compound, symmetry, system, method, remark, result
Na2ZnSnS4, "I-42m, no. 121", -, HSE06 hybrid DFT, -, average volume per atom 25.0 Å³/atom
dolomite-type BaB2SnO6, -, -0.5% biaxial strain in the (0001) plane, HSE06 hybrid DFT, -, calculated Eg^dir 6.048 eV
Sr2MgSe3, Immm, -, DFT (PBEsol), -, enthalpy of formation -1.73 eV atom⁻¹
RuWO5, "I4mm, no. 107", -, DFT (PBEsol), -, enthalpy of formation -1.38 eV atom⁻¹
MgMn2NAs, Cmcm, -, SevenNet-l3i5 (machine-learned potential), -, min. optical phonon freq. at Γ (imag. as negative) 92.74 1/cm
In2AlP2As, P-3m1, -, DFT (PBEsol), -, elastic constant C33 124.1 GPa; elastic constant C44 47.34 GPa; polycrystalline Poisson's ratio ν (Hill average) 0.314; longitudinal sound speed in the polycrystalline material 4.928 km s⁻¹; vt (polycrystal) 2.567 km s⁻¹; Debye temperature derived from elastic moduli 317.4 K
Sc6CoO12, R-3, -, r2SCAN meta-GGA, -, min. optical phonon freq. at Γ (imag. as negative) 41.36 1/cm
Lu3Bi2SbO6, C2/m, -, HSE06 hybrid DFT, -, enthalpy of formation -2.40 eV atom⁻¹
Ga7P3As3Sb, "R3m, no. 160", -, r2SCAN meta-GGA, -, average volume per atom 22.5 Å³/atom
Cd4SSe2Te, P-4m2, at 2 GPa, WC, -, calculated bandgap energy 0.60 eV
HgPbSn2Te4, "P2/m, no. 10", -, BLYP, doubtful: it includes the strain energy of another functional's geometry, enthalpy of formation -0.15 eV atom⁻¹
TlCdRhI6, P312, -, revPBE0, -, calculated Eg^dir 2.974 eV